Relaxed structures from a DFT study of Sn on Al's site in Al2SbAs (P-4m2)

They can include metastable forms and reference structures, such as a clean host or a free molecule. Learned potentials proposed many of the starting structures, and made any amorphous part.

A periodic cell (Al23As12Sb12Sn, charge -1), relaxed in DD-RSH-CAM with forces of up to 0.15 eV/Å left:
48
Lattice="-4.1789 -8.3578 -5.9181 4.1789 -8.3578 5.9181 -8.3578 4.1789 5.9181" pbc="T T T"
Sn -4.18 -6.288 -3.979
As -6.741 -6.279 -2.908
Al -2.088 -12.546 -1.602
Al -6.354 -8.34 -1.609
Al -1.984 -8.319 -1.576
Al -6.369 -4.201 -1.623
Al -1.992 -4.196 -1.573
Sb -4.182 -8.311 -0.093
Sb -4.184 -4.212 -0.105
Sb -8.373 -8.364 0.047
Sb -8.378 -4.147 0.035
Al -4.21 -10.422 1.506
Al -4.188 -6.253 1.55
Al -4.056 -2.116 1.519
Al -0.042 -10.509 1.588
Al 0 -6.266 1.585
Al -8.336 -6.247 1.603
Al -8.101 -2.062 1.595
Al 0.081 -2.03 1.598
As -2.152 -10.463 2.911
As -6.269 -10.449 2.921
As -2.103 -6.258 2.928
As -2.022 -2.07 2.928
As 2.007 -10.488 2.973
As -6.241 -6.259 2.965
As 2.072 -6.277 2.965
As -10.401 -6.23 2.994
As -6.055 -2.094 2.954
As -9.972 -2.073 3.06
Al -6.274 -12.521 4.31
Al -6.267 -8.381 4.31
Al -2.11 -8.366 4.274
Al 2.071 -8.362 4.311
Al -6.241 -4.168 4.322
Al -2.091 -4.16 4.292
Al -6.255 -0.011 4.319
Sb -8.357 -8.394 5.887
Sb -4.171 -8.36 5.9
Sb -0.033 -8.363 5.878
Sb -4.164 -4.188 5.926
Sb -0.022 -4.195 5.893
Sb -8.306 -4.21 5.97
Sb -8.31 0.031 5.973
Al -4.308 -6.288 7.51
Al -0.274 -6.288 7.473
Al -4.207 -2.104 7.517
As -2.271 -6.28 8.892
Sb -4.187 -4.161 11.792
